r2SCAN+rVV10 with HSE06 band edges run on C2/m Al2O3(100)/R-3m Ba3Nb2O8(01-15) interface finished: Ev(Al2O3) - Ev(Ba3Nb2O8) = 0.268 eV, Ec(Al2O3) - Ec(Ba3Nb2O8) = 0.716 eV
r2SCAN+rVV10 run on Fm-3m Al(100) on Pm-3m Na3OCl(100) (remark: this method failed a lab check: work of separation) finished: work of separation = 1.29 J/m2
r2SCAN+rVV10 with HSE06 band edges run on CdI2 on HfSSe finished: Ec(CdI2) - Ec(HfSSe) = 1.22 eV
r2SCAN+rVV10 run on film of R-3m KLaTe2(0001) on P2_1 Te2O5(001) finished: work of separation = 0.310 J/m2, d_min (film–substrate) = 2.54 angstrom, interface dipole Δ = -2.48 eV
r2SCAN+rVV10 with HSE06 band edges run on P-4m2 InGaSb2(100) [zincblende (110)]/P6_3/mmc BaAgSb(10-10) interface finished: Ev(InGaSb2) - Ev(BaAgSb) = -0.408 eV, Ec(InGaSb2) - Ec(BaAgSb) = -0.650 eV
r2SCAN+rVV10 run on film of Pm-3m YB6(110) on Amm2 BaTiO3(010) finished: d_min (film–substrate) = 1.41 angstrom, interface dipole Δ = 1.74 eV
r2SCAN+rVV10 with HSE06 band edges run on P63/mmc BaNiO3(10-10) on Pnna BiTaO4(010) finished: Ev(BaNiO3) - Ev(BiTaO4) = -0.432 eV, Ec(BaNiO3) - Ec(BiTaO4) = -1.45 eV
r2SCAN+rVV10 run on film of P-6m2 WC(10-10) on I4/mcm SrS2(112) (remark: this method failed a lab check: work of separation) finished: work of separation = 1.43 J/m2
r2SCAN meta-GGA run on D03 Fe3Ga (Fm-3m), (311) surface finished: E_surf = 1.92 J/m2
r2SCAN+rVV10 run on film of Pnma Ca2Si(001) on P3_121 BeF2(10-10) finished: d_min (film–substrate) = 2.21 angstrom
r2SCAN+rVV10 run on Fm-3m Al(100) on I-42d MgSiAs2(110), fit 3 (remark: this method failed a lab check: work of separation) finished: work of separation = 1.10 J/m2
r2SCAN+rVV10 with HSE06 band edges run on Pb(111)/1L WSSe (S side down) (remark: this method failed a lab check: a barrier's change between two contacts, against spectra) finished: φBn = 0.324 eV, φBp = 1.61 eV
r2SCAN+rVV10 run on film of Pm-3m KMgF3(100) on Pm-3m SrTiO3(100) finished: work of separation = 1.94 J/m2, d_min (film–substrate) = 1.98 angstrom, interface dipole Δ = 0.885 eV
r2SCAN meta-GGA run on Cu(Cl) alloy at 600 K finished: segregation free energy at grain boundaries (ΔF_seg) = -1.08 eV, E_seg at the most stable site = -1.34 eV, volume misfit of the solute atom = 8.57 Å³
HSE06+SOC run on Hg0.625Mg0.375Te/CdTe on CdTe(001) finished: Ec(CdTe) - Ec(Hg0.625Mg0.375Te) = 0.398 eV, Ev(Hg0.625Mg0.375Te) - Ev(CdTe) = 0.101 eV, theoretical band gap Eg of Hg0.625Mg0.375Te = 0.767 eV, theoretical band gap Eg of CdTe = 1.27 eV
r2SCAN+rVV10 with HSE06 band edges run on I4/mmm Ca2ZnN2(001)/I4mm Pb2ZrTiO6(110) [perovskite (100)] interface finished: Ev(Ca2ZnN2) - Ev(Pb2ZrTiO6) = 0.938 eV
r2SCAN+rVV10 run on Cmcm Ca3VN3(001) on I-42d CuGaSe2(110) finished: work of separation = 1.35 J/m2, d_min (film–substrate) = 2.53 angstrom, interface dipole Δ = -1.91 eV
r2SCAN+rVV10 with HSE06 band edges run on R-3m Bi4Se3(0001) on a P3_221 SiO2(10-10) substrate (remark: this method failed a lab check: a barrier's change between two metals on one substrate) finished: φBn = 3.33 eV, φBp = 4.54 eV
r2SCAN+rVV10 with HSE06 band edges run on Fm-3m VN(100) on Immm CsS(011), fit 2 (remark: this method failed a lab check: a barrier's change between two metals on one substrate) finished: φBn = 1.46 eV, φBp = 1.24 eV
r2SCAN+rVV10 with HSE06 band edges run on monolayer GaTe on MoSi2(110) (remark: this method failed a lab check: a barrier's change between two contacts, against spectra) finished: φBn = 0.438 eV, φBp = 1.68 eV
r2SCAN+rVV10 run on film of P4/nmm TmOI(001) on P6_3/mmc WSe2(0001) finished: work of separation = 0.255 J/m2, d_min (film–substrate) = 3.90 angstrom, interface dipole Δ = -0.0908 eV
r2SCAN+rVV10 run on film of Cmcm ScGe(010) on P-3m1 CaO2H2(0001) finished: d_min (film–substrate) = 2.21 angstrom, interface dipole Δ = 2.55 eV
r2SCAN+rVV10 run on Rh(111)/1L arsenene (remark: the sheet didn't stay whole) finished: ideal work of separation (unrelaxed) = 2.12 J/m2, interlayer distance = 2.19 angstrom, work function Φ of the contact = 5.22 eV, ΔE_vac on adding the sheet = -0.574 eV
r2SCAN+rVV10 with HSE06 band edges run on R-3c Al2O3(0001) on P-4m2 AlInP2(100) [zincblende (110)] finished: Ev(Al2O3) - Ev(AlInP2) = -2.15 eV, Ec(Al2O3) - Ec(AlInP2) = 3.86 eV